DFT results

Si3Ge (P-4m2) with B on 0.521% of the Si sites (1.9×10²⁰ cm⁻³), ordered alloy, periodic array of neutral dopants, site beside 4 Si, at the undoped r2SCAN lattice, site symmetry -42m, no spin-orbit coupling
functional: LAK on r2SCAN geometries
remark: not checked against measurements; another form is close in energy, and other methods may prefer it
number of mobile holes per impurity atom: 1

Si₃Ge:Be (P-4m2, [Be] = 7.5×10²⁰ cm⁻³, 6.25% of Ge sites), ordered alloy, periodic dopants in charge state q = 0, undoped lattice parameters from r2SCAN, w/o SOC
functional: r²SCAN
remark: not checked against measurements
number of mobile holes per impurity atom: 2

BP (F-43m) with Si replacing 1.56% of the P atoms (6.7×10²⁰ cm⁻³), periodically doped with neutral impurities, r2SCAN cell parameters from before doping, excluding SOC
functional: HSE06 on r2SCAN geometries
remark: not checked against measurements
number of mobile holes per impurity atom: 1
calculated undoped host band gap: 1.963 eV

BAs (space group F-43m) doped with Zn to 1.1×10²¹ cm⁻³ (3.12% substitution of B), periodically doped with neutral impurities, r2SCAN cell parameters from before doping, excluding SOC
functional: LAK on r2SCAN geometries
remark: not checked against measurements
number of mobile holes per impurity atom: 1

Ge (Fd-3m) with Be on 0.781% of the Ge sites (3.4×10²⁰ cm⁻³), periodic array of neutral dopants, at the undoped r2SCAN lattice, no spin-orbit coupling, conduction band edge taken at L
functional: r²SCAN
remark: not checked against measurements
number of mobile holes per impurity atom: 2

ZnTe (space group F-43m) doped with N to 1.1×10²¹ cm⁻³ (6.25% substitution of Te), periodic doping, neutral charge state, lattice vectors held at pristine r2SCAN+rVV10 values, SOC off
functional: TASK on r2SCAN geometries
remark: not checked against measurements
number of mobile holes per impurity atom: 1

AlAs (F-43m) with Be on 3.12% of the Al sites (6.8×10²⁰ cm⁻³), periodic array of neutral dopants, at the undoped r2SCAN lattice, no spin-orbit coupling
functional: HSE06 on r2SCAN geometries
remark: not checked against measurements
number of mobile holes per impurity atom: 1
calculated undoped host band gap: 2.086 eV

ZnTe (F-43m) with Cu replacing 3.12% of the Zn atoms (5.6×10²⁰ cm⁻³), periodic doping, neutral charge state, lattice vectors held at pristine r2SCAN+rVV10 values, SOC off
functional: r²SCAN
remark: not checked against measurements
number of mobile holes per impurity atom: 1

Si (Fd-3m) with Be on 3.12% of the Si sites (1.5×10²¹ cm⁻³), periodic array of neutral dopants, at the undoped r2SCAN lattice, no spin-orbit coupling
functional: r²SCAN
remark: not checked against measurements
number of mobile holes per impurity atom: 2